{"compound": "the gas-phase dissociative ionization e⁻ + Pt(OAc)2 → Pt(OAc)⁺ + OAc + 2 e⁻", "method": "B2GP-PLYP-D3(BJ)//ωB97X-D3(BJ)", "remark": "not checked against measurements", "Eth (thermochemical, 0 K) [eV]": 12.82}
{"compound": "gas-phase dissociative electron attachment e⁻ + SbH2(vinyl) → SbH(vinyl)⁻ + H", "method": "r2SCAN-D4//ωB97X-D3(BJ)", "remark": "not checked against measurements", "Eth (thermochemical, 0 K) [eV]": 1.33}
{"compound": "gas-phase dissociative electron attachment e⁻ + AuMe(PF3) → Au(PF3)⁻ + CH3", "method": "B2GP-PLYP-D3(BJ)//ωB97X-D3(BJ)", "remark": "not checked against measurements", "Eth (thermochemical, 0 K) [eV]": 1.19}
{"compound": "gas-phase dissociative electron attachment e⁻ + (SiMe2OMe)2O → (CH3)2SiOSi(CH3)2OCH3 + OCH3⁻", "system": "parent molecule: 1,3-dimethoxytetramethyldisiloxane", "method": "B2GP-PLYP-D3(BJ)//ωB97X-D3(BJ)", "remark": "not checked against measurements", "Eth (thermochemical, 0 K) [eV]": 3.71}
{"compound": "the gas-phase dissociative ionization e⁻ + FeO → Fe + O⁺ + 2 e⁻", "method": "r2SCAN-D4//ωB97X-D3(BJ)", "remark": "not checked against measurements", "Eth (thermochemical, 0 K) [eV]": 18.63}
{"compound": "the gas-phase dissociative electron attachment e⁻ + Nb(NH2)4 → Nb(NH2)3 + NH2⁻", "method": "B2GP-PLYP-D3(BJ)//ωB97X-D3(BJ)", "remark": "not checked against measurements", "Eth (thermochemical, 0 K) [eV]": 3.35}
{"compound": "gas-phase dissociative electron attachment e⁻ + SnMe2(SiH3) → SnMe(SiH3) + CH3⁻", "method": "ωB97M-V//ωB97X-D3(BJ)", "remark": "not checked against measurements", "Eth (thermochemical, 0 K) [eV]": 1.76}
{"compound": "gas-phase dissociative electron attachment e⁻ + In(NHMe) → In + NHMe⁻", "method": "B2GP-PLYP-D3(BJ)//ωB97X-D3(BJ)", "remark": "not checked against measurements", "Eth (thermochemical, 0 K) [eV]": 2.39}
{"compound": "the gas-phase ion-pair formation e⁻ + InClI2 → InI2⁺ + Cl⁻ + e⁻", "method": "PBE0-D3(BJ)//ωB97X-D3(BJ)", "remark": "not checked against measurements", "Eth (thermochemical, 0 K) [eV]": 7.43}
{"compound": "gas-phase dissociative electron attachment e⁻ + Ir(MeCp)(C4H6) → Ir(C4H6)⁻ + MeCp", "system": "ligand: butadiene", "method": "B2GP-PLYP-D3(BJ)//ωB97X-D3(BJ)", "remark": "not checked against measurements", "Eth (thermochemical, 0 K) [eV]": 4.56}
{"compound": "gas-phase dissociative ionization e⁻ + PhNHMe → C7H8N (SMILES C[N]c1ccccc1) + H⁺ + 2 e⁻", "system": "parent molecule: N-methylaniline", "method": "PBE0-D3(BJ)//ωB97X-D3(BJ)", "Eth (thermochemical, 0 K) [eV]": 17.29}
{"compound": "Cl atom elimination from GeH3Cl upon gas-phase electron capture to leave the GeH3⁻ anion", "method": "CCSD(T)//ωB97X-D3(BJ)", "remark": "not checked against measurements", "Eth (thermochemical, 0 K) [eV]": 2.47}
{"compound": "F atom elimination from SnF2 upon gas-phase electron capture to leave the SnF⁻ anion", "method": "PBE0-D3(BJ)//ωB97X-D3(BJ)", "remark": "not checked against measurements", "Eth (thermochemical, 0 K) [eV]": 3.94}
{"compound": "dissociative electron attachment to gas-phase InH2Cl yielding Cl⁻ and InH2", "method": "ωB97M-V//ωB97X-D3(BJ)", "remark": "not checked against measurements", "Eth (thermochemical, 0 K) [eV]": 0.64}
{"compound": "gas-phase dissociative ionization e⁻ + Ge(OMe) → Ge + OCH3⁺ (rearranged) + 2 e⁻", "method": "PBE0-D3(BJ)//ωB97X-D3(BJ)", "remark": "not checked against measurements; an atom's spin-orbit lowering may be too small", "Eth (thermochemical, 0 K) [eV]": 10.91}
{"compound": "gas-phase dissociative electron attachment e⁻ + SiMe(OSiH3) → Si(OSiH3) + CH3⁻", "method": "PBE0-D3(BJ)//ωB97X-D3(BJ)", "remark": "not checked against measurements", "Eth (thermochemical, 0 K) [eV]": 3.14}